Computed values

Formula  Symmetry  System  Method  Remark  Result
Si(100)-(2×1), with one H on each dimer atom  -  reaction Si-H* + AsH3 → Si-AsH2* + H2, 1.18 nm² cell  HSE06-D3(BJ)//r2SCAN+rVV10  r2SCAN+rVV10 missed its lab check on barriers  activation energy E_a referenced to the adsorbed state 2.09 eV; E_TS relative to the separated reactants 1.76 eV
SiH3OC(CH3)(CHC(CH3)(O)) adsorbed on Ir(211)  -  -  rev-vdW-DF2  this method missed its lab check; a lower, chelated state may have been missed; some starts fell apart, so it may be short-lived  adsorption energy, with more negative values meaning stronger binding -2.82 eV; formation energy relative to CH4(g), H2O(g), SiH4(g) and H2(g) 2.33 eV
OH-terminated amorphous SiO2 (4.1 OH nm⁻²)  -  reaction O-H* + Ru(tmm)(CO)3 → O-Ru(CO)3(tmm·H)* (Ru(tmm)(CO)3 = tricarbonyl(trimethylenemethane)ruthenium) at a full inhibitor layer of acetic acid (bound by AcOH + OH* → C2H3O2* + H2O; 3.4 per nm²), less one molecule per cell,, 1.45 nm² supercell  optB88-vdW//r2SCAN+rVV10  not checked against measurements; one patch of a glass that a learned potential made; the slab has a lower form  E_TS relative to the separated reactants 0.47 eV; activation energy E_a referenced to the adsorbed state 1.26 eV; increase in TS energy caused by the inhibitor, relative to the uninhibited surface, each at its best site 0.57 eV; ΔE_r for forming the adsorbed products from the non-interacting reactants -0.68 eV
tetragonal BaTiO3  P4mm  W on Ti's site  HSE  the perfect host is probably unstable at 0 K  emission FWHM at room temperature for hole capture in charge state +1 0.66 eV
gas-phase dissociative electron attachment e⁻ + Sn(dmamp)2 → Sn(dmamp) + dmamp⁻  -  dmamp: 1-dimethylamino-2-methyl-2-propoxo  ωB97M-V//ωB97X-D3(BJ)  not checked against measurements  thermochemical onset at 0 K 2.15 eV
CF2(a) → CF(a) + F(a) on the Rh(211) facet  -  -  rev-vdW-DF2  -  d_TS(F-C), breaking bond 1.85 Å; imaginary frequency of the transition state (magnitude, rigid slab) 313 1/cm; q_ads(TS), net Bader charge -0.56 e; ZPE difference between transition state and initial state -0.04 eV
tetragonal Al3Ti intermetallic  I4/mmm  free-standing wire, 0.65 nm across and running along [100],, D022 structure, 8 atoms per repeat, as Al6Ti2  PBEsol on rescaled r2SCAN geometries  this method missed its lab check on elements' work functions  WF 4.04 eV
gas-phase reaction Si(NHMe)4 → SiH(NHMe)3 + HN=CH2  -  -  PBE0-D3(BJ)  not checked against measurements  heat of reaction at 298 K (ΔH, negative if exothermic) 188.7 kJ mol⁻¹; entropy change of the reaction at 298 K and 1 bar 181 J/(mol K)
substitutional F on one Si site 4.4 Å below the Si-terminated (112) surface of tetragonal WSi2  -  -  RPBE on rescaled rev-vdW-DF2 geometries  the same calculation in rev-vdW-DF2 missed its lab check on pure metals  energy to replace one silicon atom with fluorine, referred to gaseous HF less half a molecule of H2 and to solid silicon 3.75 eV
gaseous Ga(NCO)2  -  name: bis(isocyanato)gallium  CCSD(T)//ωB97X-D3(BJ)  not checked against measurements  vertical ionization potential 9.06 eV; AIE 8.02 eV; EA (vertical) 2.58 eV; EA (adiabatic) 3.27 eV; first VDE of the corresponding monoanion 4.00 eV
interstitial oxygen in amorphous indium gallium oxide (In:Ga = 1:2)  -  at a site where it rests at charge 0 as a peroxide ion, with O bonded to Ga at 1.82 Å, and O bonded to Ga at 1.81 Å, Ga at 2.22 Å, Fermi level at the conduction band minimum, against ½O2  HSE  a learned potential made the glass; not checked against measurements, and a related check on crystals missed; one site in one model  energy required to form the defect in charge state 0 1.21 eV
TiN(111) covered by a complete O layer continuing the N sublattice, with H on one third of the O atoms  -  reaction OH* + H2 → H* + H2O, 0.93 nm² supercell  optB88-vdW//r2SCAN+rVV10  r2SCAN+rVV10 missed its lab check on barriers  activation energy E_a referenced to the adsorbed state 2.71 eV; E_TS relative to the separated reactants 2.60 eV
hydrogenated amorphous silicon, with 10% H (modelled as H12Si108)  -  one CH4 molecule  PBE0-D3(BJ) on r2SCAN+rVV10 geometries  not checked against measurements; a learned potential made the glass  dissolution energy at the most favourable site (referenced to the free gas, negative for binding, 5-cell median) -0.06 eV
aqueous [AlCl(OH)(H2O)4]⁺  -  octahedral, singlet  B3LYP-D4/C-PCM with no outer waters  -  bond distance between Al and Cl 2.290 Å; bond distance between aluminum and the hydroxyl oxygen 1.775 Å; minimum Al–O(H2O) bond distance 1.966 Å; longest Al–O(aqua) distance 1.986 Å
reduced-density amorphous InGaZnO4 (ρ = 5.53 g cm⁻³)  -  Ga atom (bonded to 4 O; 3.49 Å from the defect) at an O vacancy (charge +2; the missing O was bonded to 3 In; nearest metals In at 2.3 Å, In at 2.4 Å, In at 3.0 Å, Ga at 3.5 Å and In at 3.6 Å)  HSE06 on r2SCAN geometries  such values missed their lab check; a learned potential made the glass; includes a lasting rearrangement of the glass  quadrupole interaction constant C_Q of the ⁷¹Ga nucleus -15.9 MHz
HF/InP(110) adsorption system with a bare substrate  -  molecular adsorbate, areal density 0.68 nm⁻²  r2SCAN+rVV10  -  Bader charge on the adsorbate (net, positive for electron loss) -0.10 e; vacuum-level change caused by the adsorbate 0.05 eV
the gas-phase ion-pair formation e⁻ + GaH2(OtBu) → GaH2⁻ + OtBu⁺ (rearranged) + e⁻  -  -  ωB97M-V//ωB97X-D3(BJ)  not checked against measurements  thermochemical onset at 0 K 8.68 eV
B2 AlNi  Pm-3m  vanadium incorporated on the Ni sublattice  GGA-PBEsol  not checked against measurements  principal value of the isotropic elastic dipole tensor, P (positive = expansive) 6.4 eV
a-In-Zn-O (cation ratio In:Zn = 2:1)  -  In atom (bonded to 4 O and 1 H; to 5 O without the defect; 1.89 Å from the defect) at an O vacancy holding one H (charge +1; as H on metal; the missing O was bonded to 2 In and 2 Zn; nearest metals In at 2.1 Å, Zn at 2.2 Å, Zn at 2.6 Å, In at 2.6 Å and Zn at 3.3 Å)  r²SCAN  not checked against measurements; a learned potential made the glass; without the cell's charged background, about 0.2 eV higher per unit of positive charge; with the core hole its sign may differ  ΔE_B(In 1s, initial state) with respect to the pristine-film In average 0.46 eV; initial-state indium 1s core-electron binding energy minus that of the same atom without the defect 0.28 eV
clean silicon (001) surface with a 2×1 reconstruction  -  neutral Pb atom on Si's site, 2.36 nm² surface cell  r2SCAN+rVV10  this method missed its lab check  E(layer 6) − E(layer 9) -0.03 eV
system of two uncharged Nb atoms in free space  -  spin-polarized (unrestricted), lowest state found  scalar-relativistic CCSD(T)  unlike r2SCAN's  N↑ − N↓ at 2 Å separation 2
antipolar Pbca phase of HfO2 with 6.25% cation-site Sc and 3.12% anion-site F substitution  -  no applied stress, one SQS realization with cell contents Hf30Sc2O62F2  HSE06 on r2SCAN+rVV10 geometries  not checked against measurements  top of the occupied states relative to that of the polar Pca2_1 phase, anion-aligned -0.11 eV; E_CBM − E_CBM(polar Pca21 phase), aligned at the anions -0.17 eV
[Ce(H2O)8]³⁺ + NH2OH ⇌ [Ce(NH2OH)(H2O)7]³⁺ + H2O in water  -  ligand, in any protonation state: hydroxylamine  r2SCAN-D4/SMD//B3LYP-D4 with 12 explicit outer waters  the same calculation in ωB97M-V/SMD missed its lab check; the method's mean absolute error on like measurements is 1.9 log units; Ce's f orbital was held fixed, which can move it by several kJ/mol  log10 of the complex formation constant at 25 °C 2.7
Si-N cleavage reaction in silicon nitride wet etching by aqueous HF2⁻ (model cluster Si(OH)3-NHSi(OH)3)  -  1 M etchant, 3 more waters treated explicitly, associative channel  PBE0-D3(BJ)/SMD//B3LYP-D4  this method missed its lab check  G(reactant complex) − G(separated reactants) at 25 °C -2.8 kJ mol⁻¹; Gibbs free energy change at 25 °C from the separated reactants to transition state 1 (Si-F bond-forming step) 45.2 kJ mol⁻¹; G(adduct intermediate) − G(separated reactants) at 25 °C -12.0 kJ mol⁻¹; relative free energy of TS2 at 25 °C (Si-N cleavage, separated reactants taken as zero) -0.3 kJ mol⁻¹; ΔG of the product complex vs. separated reactants (25 °C) -43.2 kJ mol⁻¹